Simulation summary

## AlCo3 (P-6m2), 20 GPa
DFT (PBEsol) results
DOS within ~0.4 eV of EF: 0.814 states/eV per atom
maximum site-projected spin moment: 1.521 Bohr magnetons

## CNZr2 (P4/mmm), +3.6% [110]/[001] shear strain
DFT (r2SCAN) results
DOS within ~0.4 eV of EF: 0.249 states/eV per atom
strain energy: 8.470 meV per atom
shear stress τ: 5.949 GPa

## Pt2S8SnTa (P2/m)
r2SCAN+D3(BJ) results
DOS within ~0.4 eV of EF: 0.470 states/eV per atom

## B2Ni13Y3 (P6/mmm)
TPSS results
DOS within ~0.4 eV of EF: 0.760 states/eV per atom
degree of spin polarisation around EF: -16.46 %
maximum site-projected spin moment: 0.269 Bohr magnetons

## Al4N3As (P3m1), on the lattice of Al4N3P
vdW-DF-cx results
remark: doubtful: a control may not isolate what it is meant to, or may not be quite as described
DOS within ~0.4 eV of EF: 0.157 states/eV per atom

## CoNi3Si8 (P4/mmm)
DFT-LDA results
DOS within ~0.4 eV of EF: 0.222 states/eV per atom

## Nb3CS2 (P-3m1)
WC results
DOS within ~0.4 eV of EF: 0.713 states/eV per atom

## AgBiLi2 (Pm-3m)
SCAN results
remark: doubtful
DOS within ~0.4 eV of EF: 0.321 states/eV per atom

## Fe5Si3 (P6_3/mcm)
vdW-DF-C09 results
DOS within ~0.4 eV of EF: 0.870 states/eV per atom
degree of spin polarisation around EF: -38.39 %
maximum site-projected spin moment: 1.698 Bohr magnetons
experiment: ordered moment = 1.55 μB (Mn5Si3 type, for Fe, other of two inequivalent Fe sites)

## Co2Ni2Si5Ti3 (Pmm2)
DFT (PBEsol) results
DOS within ~0.4 eV of EF: 0.399 states/eV per atom

## BInN2 (Cm), 12 GPa
rev-vdW-DF2 results
DOS within ~0.4 eV of EF: 0.078 states/eV per atom

## Ag2LiSn (P4/mmm)
DFT-LDA results
DOS within ~0.4 eV of EF: 0.316 states/eV per atom

## NbMoSn2S8 (Pmm2), +1.5% biaxial strain in the (010) plane
PBE+D3(BJ) results
DOS within ~0.4 eV of EF: 0.428 states/eV per atom
strain energy: 3.816 meV per atom
average in-plane normal stress (+ tensile, − compressive): 2.118 GPa

## B5P6Sc (Amm2)
vdW-DF-cx results
DOS within ~0.4 eV of EF: 0.236 states/eV per atom

## ZrV5CN5 (P3m1), on the lattice of ZrNb5CN5
TPSS results
DOS within ~0.4 eV of EF: 0.539 states/eV per atom

## Mo2SnTe8Ti (C2/m)
DFT (r2SCAN) results
DOS within ~0.4 eV of EF: 0.544 states/eV per atom

## SnTe8TiZr2 (P2/m)
WC results
DOS within ~0.4 eV of EF: 0.432 states/eV per atom

## MoS8Ti3 (P-6m2)
DFT (r2SCAN) results
remark: doubtful
DOS within ~0.4 eV of EF: 0.192 states/eV per atom

## B2SiV5 T2 phase, under uniaxial strain of +3% in the [110] direction
vdW-DF-cx results
DOS within ~0.4 eV of EF: 0.488 states/eV per atom

## YVSe2Te2 (P-6m2)
DFT-LDA results
DOS within ~0.4 eV of EF: 0.750 states/eV per atom
maximum site-projected spin moment: 1.543 Bohr magnetons

## Ni4Pt3 (Cm), treated as non-magnetic
DFT-LDA results
remark: doubtful
DOS within ~0.4 eV of EF: 1.882 states/eV per atom

## Ga3N2P (P3m1), +2.4% biaxial strain in the (0001) plane
DFT-LDA results
DOS within ~0.4 eV of EF: 0.043 states/eV per atom

## Ru6Si4SrZr (P6/mmm), 2 GPa
DFT (PBEsol) results
DOS within ~0.4 eV of EF: 0.825 states/eV per atom

## Al3B8Mg (Pmmm)
DFT (PBE) results
DOS within ~0.4 eV of EF: 0.104 states/eV per atom